| Formula | Space group | System | Functional | Formation enthalpy [eV/atom] |
|---|---|---|---|---|
| BaSrTi2O6 (BST50) | I4mm | - | r2SCANh | -3.45 |
| Rh1 Ta5 | Cmmm | - | r2SCAN | -0.23 |
| SiS (silicon monosulfide) | Cmc2_1 | - | optB86b-vdW | -0.44 |
| NaBa15Cu8O24 | C2 | - | r2SCAN+U | -2.17 |
| As1 B2 Ir4 Mg2 Re1 | P4/mbm | - | r2SCAN | -0.33 |
| Al3 B1 C3 | P6_3cm | - | r2SCAN | -0.22 |
| HfVO4 | C2/m | - | r2SCAN | -3.16 |
| Bi3 Cl4 O4 Sm1 | P4mm | - | HSE06 | -1.74 |
| Li2Pb5Cl12 | C2/m | - | r2SCAN+rVV10 | -1.55 |
| Al4 C4 Sn1 | P6_3mc | - | r2SCAN+rVV10 | 0.03 |
| Br3 Cd1 Tl1 | Pnma | - | r2SCAN | -1.05 |
| B2 Mo3 | P4/mbm | - | r2SCAN | -0.40 |
| Au1 Pd6 V1 | Fm-3m | - | r2SCAN | -0.14 |
| Cd1 Mg14 O16 Zn1 | P4/mmm | - | r2SCAN | -2.75 |
| Ca1 O6 Sn1 Ti2 | Pmc2_1 | - | HSE06 | -2.77 |
| Ba1 Cu2 O2 | I4_1/amd | - | HSE06 | -1.42 |
| Cu1 Sb4 Sc2 | P-4m2 | - | r2SCAN+rVV10 | -0.59 |
| CrV3O6 | P1 | - | r2SCAN+U | -2.48 |
| perovskite SrRhO3 | Pnma | - | r2SCAN | -1.83 |
| Bi2In2Te5 | P-3m1 | - | vdW-DF-cx | -0.24 |
| O5 Ti1 Tm2 | Pnma | - | r2SCAN | -3.81 |
| Ba4Zn | I4/mmm | - | r2SCAN | -0.08 |
| Ga1 Rh1 | Pm-3m | no spin | r2SCAN | -0.71 |
| Al5 Cu3 Sr1 | Pnma | - | r2SCAN | -0.29 |